With GGA-PBEsol, we obtain for randomly placed Zr vacancies in ZrSi (Cmcm) (6.2 per 100 lattice sites, or 12% of the Zr sites) a minimum Zr–Zr nearest-neighbor distance of 3.27 angstrom, a minimum interatomic distance r_min for Zr-Si pairs of 2.67 angstrom and a minimum Si–Si nearest-neighbor distance of 2.35 angstrom.

With ωB97X-D3(BJ), we obtain for gaseous HfCl(OMe)2⁺ (singlet, cation of: chlorodimethoxohafnium) a Hf-Cl internuclear distance of 2.302 angstrom, a center–ligand internuclear distance R(Hf–O) of 1.854 angstrom, a θ(Cl–Hf–O) of 112 degrees and a ∠O–Hf–O of 112 degrees.

Calculations on SiF2/hydroxylated m-ZrO2(-111), bridging OH density 4.5 nm⁻² (molecular adsorbate, areal density 0.75 nm⁻²) with r²SCAN+rVV10 (remark: a bond of the surface opens) yield a distortion energy of the surface on adsorption of 1.45 eV, an adsorbate preparation energy of 0.24 eV, an interaction energy of the deformed adsorbate and surface of -3.96 eV, a nonlocal vdW term of the adsorption energy of -0.23 eV, a ΔZPE_ads of 0.07 eV and a highest harmonic vibrational frequency of the adsorbate of 773 cm⁻¹.

With transition-state theory on optB88-vdW//r²SCAN+rVV10, we obtain for the reaction [C5H7O2]* + Mo(PhEt)2 → [C5H7O2]Mo(PhEt)* + PhEt (Mo(PhEt)2 = bis(ethylbenzene)molybdenum) at a full inhibitor layer of acetylacetone (enol) (bound by Hacac + OH* → C5H7O2* + H2O; 3.6 per nm²), less one molecule per cell, on OH-terminated amorphous Al2O3 (7.2 OH nm⁻²) (lateral cell area 1.11 nm², under 10 Pa of gas) (remark: not checked against measurements; a lower path may exist; crowded by its periodic images; from a constrained structure, not a true saddle; one patch of a glass that a learned potential made; the slab has a lower form; with estimated vibrations) a log10(r_net / s⁻¹) per site at 150 °C, competing reactions neglected of -24.9, a log10(r_net / s⁻¹) per site at 250 °C, competing reactions neglected of -20.6 and a log10(r_net / s⁻¹) per site at 350 °C, competing reactions neglected of -17.6.

Calculations on wurtzite AlN with Sc on 50% of the cation sites, with the dopants filling whole columns along c (stress-free, Al24Sc24N48 cell) with GGA-PBEsol (remark: the same calculation in r2SCAN+rVV10 missed its lab check) yield an ion-clamped dielectric constant perpendicular to c of 5.93 and an optical dielectric constant along the c-axis of 6.43.

Calculations on the reaction Si-H* + MoO2Cl2 → Si-MoO2Cl* + HCl (ligand exchange on a hydrogen-ended surface) on dimerized Si0.5Ge0.5(100)-2×1 with one H adsorbed at each end of every dimer (1.22 nm² surface cell) with RPBE//r²SCAN+rVV10 (remark: not checked against measurements; one random arrangement of the alloy) yield an adsorption energy before reaction, E(adsorbed) − E(separated) of 0.43 eV, an energy of the separated products relative to the separated reactants of 1.05 eV, an energy change from separated reactants to products still adsorbed on the surface of 1.13 eV and an energy required to desorb the gaseous product of -0.08 eV.

Calculations on the reaction Sc (adatom) + In (top layer) → Sc (top layer) + In (adatom) (an adatom's exchange into the top layer) on clean (10-10) surface of InN (1.61 nm² surface cell) with transition-state theory on RPBE//r²SCAN+rVV10 (remark: not checked against measurements) yield a log k (base 10, s⁻¹), 400 °C of 11.0, a log k (base 10, s⁻¹), 550 °C of 11.3 and a log k (base 10, s⁻¹), 700 °C of 11.6.

Calculations on the etch reaction GaF3(s) + 2 CH4(g) → GaF(CH3)2(g) + 2 HF(g) of periodic bulk crystal of GaF3 (R-3c) with HSE06-D3(BJ)//r²SCAN+rVV10 (remark: only r2SCAN+rVV10 has a lab check's verdict) yield an overall ΔE per removed atom of 3.95 eV.

Calculations on an O atom (bonded to 2 In and 2 Zn at 1.98 to 2.25 Å) in amorphous indium-zinc oxide (1:3 In:Zn) (quenched, defect-free, sample ID 1) with r²SCAN with semicore states (remark: such values missed their lab check; a learned potential made the glass) yield a C_Q(¹⁷O) of 1.77 MHz.

With CCSD(T)//ωB97X-D3(BJ), we obtain for the gas-phase dissociative electron attachment e⁻ + HfEt → Hf + C2H5⁻ (remark: not checked against measurements; an atom's spin-orbit lowering may be too small) a reaction threshold energy from thermochemistry at 0 K of 2.97 eV.

With HSE, we obtain for As(Sb) in rhombohedral antimony telluride (No. 166) (Δμi = 0 for all elements, relative to the elemental phases) (remark: an unsure finite-size correction; not checked against measurements) a defect formation energy E^f for a mid-gap Fermi level of 0.47 eV, a ground-state defect charge for EF − EV = Eg/2 of 0.00 e and a formation energy (charge 0, Fermi level at VBM) of 0.47 eV.

Calculations on the gas-phase reaction AlMe2(GeH3) → AlMe2 + GeH3 with CCSD(T)//PBE0-D3(BJ) (remark: not checked against measurements) yield a bond dissociation enthalpy (BDE) at 298 K of 294.3 kJ/mol.

With r²SCAN, we obtain for an In atom (bonded to 6 O; 3.82 Å from the defect) at an O vacancy holding one H (charge +1; as H on metal; the missing O was bonded to 1 In and 3 Zn; nearest metals Zn at 1.7 Å, Zn at 1.9 Å, In at 2.2 Å, Zn at 2.5 Å and Ga at 3.6 Å) in amorphous oxide with a metal composition of In:Ga:Zn = 1:1:4 (remark: not checked against measurements; a learned potential made the glass; without the cell's charged background, about 0.2 eV higher per unit of positive charge; with the core hole its sign may differ) a ΔEB(In 1s, initial state) with respect to the pristine-film In average of -0.25 eV and a ΔEB(In 1s, initial state) with respect to the same site in the defect-free cell of 0.04 eV.

Calculations on the gas-phase reaction Hf(N(CH3)2)3Cp + cyclo[NHSiH2NHSiH2] → Hf(cyclo[NSiH2NHSiH2])(N(CH3)2)2Cp + HN(CH3)2 (second reactant: a molecular model of a silazane ring of two Si; surface modeled: silicon nitride) with transition-state theory with Eckart tunneling on PBE0-D3(BJ)//ωB97X-D3(BJ) (remark: not checked against measurements; a structure keeps a stray imaginary mode) yield a log₁₀[k∞(100 °C)/(cm³ molec⁻¹ s⁻¹)] of -17.5, a log₁₀[k∞(200 °C)/(cm³ molec⁻¹ s⁻¹)] of -17.3, a log₁₀[k∞(300 °C)/(cm³ molec⁻¹ s⁻¹)] of -17.1 and a log₁₀[k∞(400 °C)/(cm³ molec⁻¹ s⁻¹)] of -17.0.

With HSE, we obtain for V_O–H complex near the a-Al2O3/a-InGaZnO4 interface (0.2 Å from interface 1 on the amorphous InGaZnO4 side) (remark: one site in one model; a lower structure may be missing; includes a wider rearrangement of the stack; not checked against measurements) an Eb(H) referenced to H interstitial 4.7 Å inside a-InGaZnO4, bound > 0, EF = EC of a-InGaZnO4 of -0.36 eV.

With r²SCAN+SOC, we obtain for hexagonal CaHgSn (No. 186) (r2SCAN lattice parameters and atomic positions) a Fermi velocity averaged over the Fermi surface of 4.60 ×10⁵ m/s.